{"compound": "indium(III) phosphide", "space_group": "F-43m", "system": "substitutional In on the P site at the P-core 30° Shockley partial, Burgers vector 1/6⟨112⟩, line along ⟨110⟩, glide plane (111), core structure: glide set, with its core atoms paired along the line, one defect per 16.7 Å of line", "method": "r²SCAN", "remark": "not checked against measurements", "Fermi level above the bulk VBM at which the defect at the core changes between charge states 0 and -1 [eV]": 0.79, "charge transition level ε(+1/0) in the bulk, relative to the VBM [eV]": 0.49, "charge transition level ε(0/-1) in the bulk, relative to the VBM [eV]": 0.75}
{"compound": "AlN(10-10) with coadsorbed NH2 and H, one on each first-layer Al and N atom, respectively", "system": "Al atom (in C2H8AlN2; bonded to N and C, and to 2 N of the surface) of the adsorbed product of the step N-AlEt2* + N2H4 → N-AlEt(NHNH2)* + C2H6 (earlier: AlEt3 monomer binds at N-H and loses Et as C2H6), at a coverage of 1.08/nm²", "method": "r2SCAN on r2SCAN+rVV10 geometries", "remark": "the product may have lower forms", "Bader effective charge of aluminum in the ground state [e]": 2.37, "Bader charge of Al with the core hole (hole charge included) [e]": 2.57, "ΔN_Bader of the adsorbate (core-hole state minus ground state, overestimates charge transfer)": 0.38}
{"compound": "F/Ge(110) at a coverage of one F on every top-layer Ge atom", "system": "etch step (*Ge)(*GeF)2GeF + H2O(g) → (*Ge)(*GeF)2Ge(OH) + HF(g) (H2O replacing F), periodic slab with a lateral area of 1.36 nm²", "method": "r2SCAN+rVV10", "remark": "not checked against measurements", "adsorption energy E_ads before reaction (negative = exothermic) [eV]": -0.63, "overall reaction energy (isolated reactants to isolated products) [eV]": 0.02, "reaction energy ΔE_r (free reactants to adsorbed products, desorption excluded) [eV]": -0.30, "energy required to desorb the volatile reaction product [eV]": 0.32}
{"compound": "cubic indium(III) arsenide", "space_group": "F-43m", "system": "interstitial Zn atom, net charge +2 e", "method": "HSE", "Zn-As bond length (4 nearest As atoms) [Å]": 2.61, "spring constant along the Zn–As axis for each of the 4 nearest As atoms [eV/Å²]": 1.6, "Zn-In bond length (6 nearest In atoms) [Å]": 3.17, "spring constant along the Zn–In axis for each of the 6 nearest In atoms [eV/Å²]": 1.3}
{"compound": "amorphous ternary oxide containing indium and gallium in a mole ratio of 1 to 5", "system": "O atom (bonded to 3 Ga; 2.68 Å from the defect) at an O vacancy with two H 3.9 and 4.1 Å away (charge 0; as two H on metals; the missing O was bonded to 3 Ga; the metals nearest to the vacant site are Ga at 2.1 Å, Ga at 2.1 Å, Ga at 2.8 Å, Ga at 2.9 Å and Ga at 2.9 Å)", "method": "r²SCAN", "remark": "not checked against measurements; a learned potential made the glass; includes a lasting rearrangement of the glass; with the core hole its sign may differ", "initial-state ΔBE(O 1s) vs. the O mean in the defect-free film [eV]": 0.20, "O 1s BE shift (initial state only, same atom, defective minus pristine) [eV]": 0.26}
{"compound": "rock salt AlN with Ga on 16.7% of the cation sites and Lu on 16.7% of the cation sites", "system": "stress-free, one quasi-random Al32Ga8Lu8N48 cell", "method": "HSE06 on r2SCAN+rVV10 geometries", "remark": "this method missed its lab check", "calculated energy gap (counting any defect levels) [eV]": 3.94}
{"compound": "amorphous indium gallium zinc oxide with an atomic ratio of In:Ga:Zn = 5:1:3", "system": "Zn atom (bonded to 4 O; 3.97 Å from the defect) at interstitial H (charge -1; as H on metal; nearest metals Zn at 1.7 Å, Zn at 1.9 Å, In at 2.3 Å, Ga at 2.4 Å and Zn at 3.1 Å)", "method": "r²SCAN", "remark": "not checked against measurements; a learned potential made the glass; usually not the lowest form at this charge; without the cell's charged background, about 0.2 eV higher per unit of positive charge; with the core hole its sign may differ", "initial-state ΔBE(Zn 1s) vs. the Zn mean in the defect-free film [eV]": -0.41, "Zn 1s BE shift (initial state only, same atom, defective minus pristine) [eV]": -0.16}
{"compound": "bixbyite indium sesquioxide", "system": "B dopant on an O site, q = +5, B displaced from the lattice site on relaxation, similar to a vacancy–interstitial complex", "method": "GGA-PBEsol", "B self-force constant along the softest principal axis [eV/Å²]": 25.9, "B self-force constant in the principal direction of intermediate stiffness [eV/Å²]": 29.1, "on-site spring constant k_max of boron in the direction of greatest stiffness [eV/Å²]": 32.6}
{"compound": "gas-phase abstraction Mo(PhMe)2 + OH → Mo(cyclo[C(CH2)CHCHCHCHCH])(PhMe) + H2O", "method": "r2SCAN-D4//ωB97X-D3(BJ)", "remark": "the same calculation in ωB97M-V missed its lab check on activation energies", "enthalpy of activation at 298 K (doublet pathway, from separated reactants) [kJ/mol]": -116.1}
{"compound": "S substituting for Ti at the coincidence interface of C54 TiSi2(001) with N-terminated TiN(111)", "system": "solute on the Ti sublattice 1.9 Å from the interface plane, one solute atom per 1.38 nm² of interface, 7:19 surface-cell coincidence, in-plane rotation of 4.2°, in-plane strains of -3.1% and -3.6% in TiN, a the shortest and c the longest lattice vector", "method": "r²SCAN", "remark": "not checked against measurements; an idealized interface, with no sites tried inside the TiN; may depend strongly on the coverage; the solute relaxes over 1 Å off that site", "segregation energy from substitutional solution in the TiSi2 bulk (negative when the solute is bound) [eV]": -1.76}
{"compound": "rutile germanium oxide", "space_group": "P42/mnm", "system": "Au dopant on a Ge site, spin magnetic moments of 0 and 1 μB in charge states +1 and 0, respectively, metastable in charge state 0", "method": "HSE", "(0/1+) donor level above the valence band [eV]": 2.00, "donor ionization energy (0/1+) [eV]": 1.77}
{"compound": "amorphous indium gallium zinc oxide with an atomic ratio of In:Ga:Zn = 2:1:3", "system": "Zn atom (bonded to 4 O at 1.93 to 1.97 Å), pristine structure from quench run 5", "method": "HSE06 on r2SCAN geometries", "remark": "such values missed their lab check; a learned potential made the glass; the sign means little, as η is near 1", "QCC C_Q for Zn-67 [MHz]": 12.8}
{"compound": "monoclinic ZrO2", "space_group": "P21/c", "system": "Fe on Zr's site, charge -2, spin 2, about C1 symmetry, nucleus: Fe with 6 O at 2.09 to 2.34 Å, part of the defect and with the most spin", "method": "r2SCAN on HSE06 geometries", "remark": "transition-metal guests' couplings missed their lab check; the orbital term is left out, and may be large", "isotropic ⁵⁷Fe hyperfine coupling constant A_iso [MHz]": -18.6, "anisotropic ⁵⁷Fe hyperfine coupling constant b (A∥ = a + 2b) [MHz]": 5.31}
{"compound": "reaction AlH(CH3)2* → Al(CH3)2* + H* on Al-terminated γ-TiAl(110) precovered with 17.5 F per nm²", "system": "simulation cell of 1.37 nm² in the surface plane", "method": "harmonic transition-state theory on rev-vdW-DF2", "remark": "this method missed its lab check on clean surfaces' barriers; the surface itself rearranges; the layer has a lower arrangement that the search missed; the barrier may be too high, as the path starts above the reactants' lowest state; the layer rearranges into a higher form than its reference, and a lower one may exist; the search may have missed a lower arrangement of the layer; may include a further rebuilding of the surface", "log₁₀(k_−1/s⁻¹), reverse step, per site with θ = 1 for each reacting adsorbate, T = 300 °C": -3.9}
{"compound": "boron nitride", "space_group": "F-43m", "system": "Sn dopant on a B site complexed with a B vacancy defect, minimum-energy geometry along the jump path", "method": "HSE", "remark": "not checked against measurements", "relaxation volume for q = -2, E_F at the VBM [Å³]": 16.7, "relaxation volume ΔV_rel of the -2 charge state, Fermi energy at the conduction band edge [Å³]": 15.6}
{"compound": "wurtzite gallium(III) nitride", "system": "W dopant on a Ga site, q = +1, S = 2/2, n_def = 1×10²⁰ cm⁻³, without phonon–carrier scattering, orientational average", "method": "PBEsol (partly with r2SCAN force constants) + T-matrix and Boltzmann transport", "remark": "the same calculation in r2SCAN missed its lab check on dopants that give free carriers; the defect's scattering is probably a little low; leaves out scattering by the defect's spin or reorientation; from a small supercell, whose images affect the defect strongly", "LTC at 300 K with the defect modelled solely by changes in interatomic force constants [W/(m K)]": 138}
{"compound": "α-cristobalite SiO2(101) with 4.9 single silanols per nm²", "system": "reaction O-Si(OEt)3* + O3 → O-Si(OEt)2(OCHMe-OOOH)* (oxidant's insertion; following O-H* + Si(OEt)4 → O-Si(OEt)3* + EtOH; the grafted Si is bonded to one O of the surface), 1.63 nm² cell", "method": "r2SCAN+rVV10", "remark": "not checked against measurements; one determinant describes ozone poorly", "barrier height referenced to the adsorbed state [eV]": 0.48, "E_TS − E(separated reactants) [eV]": 0.13, "activation energy of the reverse reaction [eV]": 2.72, "overall kinetic barrier (largest cumulative energy climb between any state and a later one) [eV]": 0.48}
{"compound": "3C-SiC", "space_group": "F-43m", "system": "interstitial N, 3C polytype, charge 0, C2v symmetry, local vibrational mode: the highest of 4, mainly a stretch of C-N", "method": "r²SCAN", "fraction of the mode's kinetic energy on a C atom 1.39 Å from the defect's N atom": 0.53, "fraction of the mode's kinetic energy localized on the defect's N atom": 0.46, "angle between ⟨100⟩ and the displacement of the defect N atom [°]": 2}
{"compound": "bare Si0.5Ge0.5(100) with buckled dimers (p(2×2))", "system": "etch step PF3(g) → F (on 1 Si) + PF2 (on 1 Ge) (PF3 breaking its P-F bond), periodic slab with a lateral area of 1.22 nm²", "method": "r2SCAN+rVV10", "remark": "not checked against measurements; a higher saddle may lie on the way; one random arrangement of the alloy", "E_act (adsorbed reactants → TS) [eV]": 0.70, "energy of the transition state with respect to the infinitely separated reactants [eV]": -0.28, "reverse barrier height [eV]": 1.23}
{"compound": "O vacancy with 2 N in place of 2 O beside it near the interface of amorphous Al2O3 on β-Ga2O3(-201)", "system": "1.1 Å inside β-phase Ga2O3 from interface #1", "method": "TASK", "remark": "one site in one model; the defect moves or rebonds away from this site; includes a wider rearrangement of the stack; the same calculation in HSE06 missed its lab check", "E(+1/0) − E_V(β-Ga2O3) [eV]": 1.77}
{"compound": "amorphous ternary oxide containing gallium and zinc in a mole ratio of 1 to 2", "system": "O atom (bonded to 1 Ga and 2 Zn; to 2 Ga and 1 Zn without the defect; 3.77 Å from the defect) at interstitial H (charge -1; as a hydroxyl; nearest metals Zn at 2.2 Å, Zn at 2.4 Å, Zn at 2.5 Å, Zn at 2.6 Å and Zn at 2.7 Å)", "method": "r²SCAN", "remark": "not checked against measurements; a learned potential made the glass; metals trap two of the electrons, and in HSE06 such forms are almost never as stable as charge +1; includes a lasting rearrangement of the glass; without the cell's charged background, about 0.2 eV higher per unit of positive charge; with the core hole its sign may differ", "initial-state ΔBE(O 1s) vs. the O mean in the defect-free film [eV]": -0.95, "O 1s BE shift (initial state only, same atom, defective minus pristine) [eV]": -1.20}
{"compound": "amorphous indium gallium zinc oxide with an atomic ratio of In:Ga:Zn = 2:1:1", "system": "O atom (bonded to 2 In and 2 Zn; 3.39 Å from the defect) at an O vacancy with one H 3.1 Å away (charge -1; as H on metal; the missing O was bonded to 1 Ga and 2 Zn; the metals nearest to the vacant site are Zn at 1.6 Å, Ga at 1.6 Å, Zn at 2.2 Å, Zn at 2.6 Å and In at 3.3 Å)", "method": "r²SCAN", "remark": "such values missed their lab check; a learned potential made the glass; the structure isn't a minimum in HSE06; it may ionize in a larger cell; metals trap two of the electrons, and in HSE06 such forms are almost never as stable as charge +1", "¹⁷O quadrupolar coupling constant C_Q [MHz]": 2.09, "EFG asymmetry parameter η": 0.54}
{"compound": "monolayer of GaSe atop a polar Al2Se3 monolayer isostructural with α-In2Se3", "system": "1x1 on 1x1, misfit strain in the polar layer, difference between its polarization states, P toward GaSe minus P away", "method": "rev-vdW-DF2", "remark": "not checked against measurements", "change in electrostatic potential discontinuity (vacuum above the slab minus vacuum below it) [V]": 3.367, "shift in CB offset, GaSe edge minus polar-layer edge [eV]": -1.680, "change in the mean on-site electrostatic potential of GaSe referenced to that of the polar layer [V]": 1.648}
{"compound": "reaction Rh(C2H4)2(acac)* → Rh(C2H4)2* + acac* on Rh(111) precovered with 15.9 Zn per nm²", "system": "1.57 nm² cell, acac: acetylacetonate", "method": "harmonic transition-state theory on r2SCAN+rVV10//rev-vdW-DF2", "remark": "the same calculation in rev-vdW-DF2 missed its lab check on clean surfaces' barriers; DFT didn't follow the whole path; the slab's lower magnetic state isn't used; may be too fast, as any rise to the separated fragments isn't counted", "log10 of the forward rate constant in s⁻¹ at 200 °C": 8.3, "log10 of the forward rate constant in s⁻¹ at 300 °C": 9.0, "log10 of the forward rate constant in s⁻¹ at 400 °C": 9.5, "log₁₀ of the surface reaction probability per collision from the gas phase at 300 °C": -0.7}